Calculated properties

formula & symmetry & case & functional & remark & result \\
\hline
Sc$_{3}$Pd$_{2}$Au & P4/mmm, tetragonal & - & PBEsol & - & density of states within about 0.2 eV of the Fermi level 0.729 states/eV per atom; Drude plasma energy (mean over directions) 5.882 eV; Drude plasma energy (in the basal plane) 6.085 eV; Drude plasma energy (along c) 5.455 eV; resistivity times mean free path, ρλ (mean over directions) 8.449 10⁻¹⁶ Ω m²; resistivity times mean free path, ρλ (in the basal plane) 8.014 10⁻¹⁶ Ω m² \\
MgNi3Ag2 & P-3m1 & on the lattice of MgPd3Ag2 & HSE06 & - & density of states within about 0.2 eV of the Fermi level 0.271 states/eV per atom \\
BaSc$_{2}$Ag$_{3}$ & P4/mmm, tetragonal & - & r2SCAN+SOC & - & density of states within about 0.2 eV of the Fermi level 0.709 states/eV per atom \\
Ca$_{3}$MgCu$_{2}$ & P4/mmm, tetragonal & biaxially strained by +1% in the (100) plane, cell otherwise fixed & LDA & - & density of states within about 0.2 eV of the Fermi level 0.820 states/eV per atom; energy relative to the unstrained cell 1.207 meV/atom; mean in-plane stress, positive in tension 0.848 GPa \\
B2 nickel monoaluminide & - & shear strain of +2.25% between the [001] and [110] directions & HSE06 & - & density of states within about 0.2 eV of the Fermi level 0.300 states/eV per atom; mean Fermi velocity 9.633 10⁵ m/s; energy relative to the unstrained cell 2.277 meV/atom; shear stress 2.752 GPa \\
ZrMoSi$_{2}$ & P2$_{1}$/m, monoclinic & - & HISS & - & density of states within about 0.2 eV of the Fermi level 0.190 states/eV per atom \\
Ta$_{2}$V$_{2}$CN & Pm, monoclinic & - & optPBE-vdW & - & density of states within about 0.2 eV of the Fermi level 0.539 states/eV per atom; Drude plasma energy (mean over directions) 4.230 eV; resistivity times mean free path, ρλ (mean over directions) 11.48 10⁻¹⁶ Ω m² \\
VTaCN & P$\bar{6}$m2, hexagonal & - & BLYP & - & density of states within about 0.2 eV of the Fermi level 0.579 states/eV per atom; mean Fermi velocity 4.193 10⁵ m/s \\
La$_{2}$CuAu & R$\bar{3}$m, rhombohedral & with the lattice vectors of La$_{2}$PtAu & HSE06 & - & density of states within about 0.2 eV of the Fermi level 1.238 states/eV per atom; mean Fermi velocity 2.453 10⁵ m/s \\
Ta$_{3}$As & Pm$\bar{3}$n, cubic & with the lattice vectors of V$_{3}$As & r2SCAN & doubtful & density of states within about 0.2 eV of the Fermi level 0.319 states/eV per atom \\
β-Ti3Au & Pm-3n & - & HSE12s+SOC & - & density of states within about 0.2 eV of the Fermi level 0.676 states/eV per atom \\
ZnAg & P-3m1 & - & r2SCAN+SOC & - & density of states within about 0.2 eV of the Fermi level 0.265 states/eV per atom; mean Fermi velocity 10.35 10⁵ m/s \\
Mo2GaC MAX phase & P63/mmc & -1% biaxial strain in the (0001) plane & TASK & - & density of states within about 0.2 eV of the Fermi level 0.490 states/eV per atom \\
ScZnGa$_{5}$ & P4/mmm, tetragonal & - & LDA & - & density of states within about 0.2 eV of the Fermi level 0.318 states/eV per atom \\
ZrRh$_{2}$ & P6$_{3}$/mmc, hexagonal & - & r2SCAN & - & density of states within about 0.2 eV of the Fermi level 0.517 states/eV per atom; Drude plasma energy (mean over directions) 3.620 eV; Drude plasma energy (in the basal plane) 3.195 eV; Drude plasma energy (along c) 4.349 eV; resistivity times mean free path, ρλ (mean over directions) 16.27 10⁻¹⁶ Ω m²; resistivity times mean free path, ρλ (in the basal plane) 23.78 10⁻¹⁶ Ω m² \\
NaMoCl$_{6}$ & R$\bar{3}$, rhombohedral & +1% axial strain in the [0001] direction & PBEsol & - & density of states within about 0.2 eV of the Fermi level 0.678 states/eV per atom; spin polarisation near the Fermi level 99.41 %; largest spin moment on one atom 0.729 μB; energy relative to the unstrained cell 0.129 meV/atom; uniaxial stress, positive in tension 0.165 GPa \\
BaNi$_{2}$Ga$_{2}$ & I4/mmm, tetragonal & - & r2SCAN & - & density of states within about 0.2 eV of the Fermi level 0.633 states/eV per atom; Drude plasma energy (mean over directions) 4.957 eV; Drude plasma energy (in the basal plane) 5.671 eV; Drude plasma energy (along c) 3.065 eV; resistivity times mean free path, ρλ (mean over directions) 11.57 10⁻¹⁶ Ω m²; resistivity times mean free path, ρλ (in the basal plane) 8.903 10⁻¹⁶ Ω m² \\
magnesium silicide (Mg$_{2}$Si) & P4/nmm, tetragonal & - & LDA+SOC & - & density of states within about 0.2 eV of the Fermi level 0.289 states/eV per atom \\
Hg$_{5}$Se$_{3}$Te$_{2}$ & C2/m, monoclinic & - & r2SCAN+SOC & - & density of states within about 0.2 eV of the Fermi level 0.389 states/eV per atom \\
VMo$_{3}$ & Fm$\bar{3}$m, cubic & with the lattice vectors of VCr$_{3}$ & WC & - & density of states within about 0.2 eV of the Fermi level 0.481 states/eV per atom; mean Fermi velocity 7.652 10⁵ m/s \\
Co$_{3}$Ag$_{2}$Al & C2/m, monoclinic & - & r2SCAN & - & density of states within about 0.2 eV of the Fermi level 0.505 states/eV per atom; spin polarisation near the Fermi level -45.94 %; largest spin moment on one atom 1.953 μB \\
NbRu$_{5}$ & P$\bar{6}$2m, hexagonal & - & HSE06 & - & density of states within about 0.2 eV of the Fermi level 0.777 states/eV per atom; shear modulus (Hill average) 165.0 GPa; Young's modulus (Hill average) 421.6 GPa; elastic constant C11 521.2 GPa; elastic constant C12 225.4 GPa; elastic constant C13 189.9 GPa \\
RePd2PtO6 & Cmmm & - & HSE06 & doubtful: it relaxed to a cell whose proportions differ from the given one's by over 8% & density of states within about 0.2 eV of the Fermi level 0.230 states/eV per atom; shear modulus (Hill average) 58.18 GPa; Young's modulus (Hill average) 159.8 GPa; Poisson's ratio (Hill average) 0.373; longitudinal speed of sound in a polycrystal 5.311 km/s; transverse speed of sound in a polycrystal 2.389 km/s \\
plutonium trichloride (PuCl$_{3}$) & P6$_{3}$/m, hexagonal & under biaxial strain of +3% in the (0001) plane & r2SCAN & doubtful & density of states within about 0.2 eV of the Fermi level 1.245 states/eV per atom; spin polarisation near the Fermi level 100 % \\
cobalt monoboride (CoB) & Pnma, orthorhombic & under biaxial strain of +0.8% in the (001) plane & WC & - & density of states within about 0.2 eV of the Fermi level 0.227 states/eV per atom \\
Ta$_{2}$Pb$_{2}$CGe$_{3}$ & Pmm2, orthorhombic & - & MS2 & - & density of states within about 0.2 eV of the Fermi level 0.457 states/eV per atom \\
Mg$_{4}$NiCu & I422, tetragonal & - & BEEF-vdW & doubtful & density of states within about 0.2 eV of the Fermi level 0.511 states/eV per atom \\
BaPd$_{2}$P$_{2}$ & I4/mmm, tetragonal & - & PBEsol & - & density of states within about 0.2 eV of the Fermi level 0.684 states/eV per atom; shear modulus (Hill average) 30.03 GPa; Young's modulus (Hill average) 78.72 GPa; elastic constant C11 136.2 GPa; elastic constant C12 31.11 GPa; elastic constant C13 56.72 GPa \\
Sc$_{3}$Au$_{2}$Zn$_{3}$ & P$\bar{6}$2m, hexagonal & - & HSE06 & - & density of states within about 0.2 eV of the Fermi level 0.638 states/eV per atom \\
TaAu$_{3}$ & Pmmn, orthorhombic & - & LDA & - & density of states within about 0.2 eV of the Fermi level 0.321 states/eV per atom \\
YOsGe$_{3}$ & I4mm, tetragonal & - & PBEsol+SOC & - & density of states within about 0.2 eV of the Fermi level 0.359 states/eV per atom \\
VNi$_{2}$Zn & P4/mmm, tetragonal & with the lattice vectors of VRu$_{2}$Zn & HSE06 & - & density of states within about 0.2 eV of the Fermi level 0.326 states/eV per atom; spin polarisation near the Fermi level 48.25 %; largest spin moment on one atom 1.762 μB \\